First-principles data

With PBE, we obtain for Hg2Pb2S3Se [R3m] a V/N of 32.2 Å³/atom.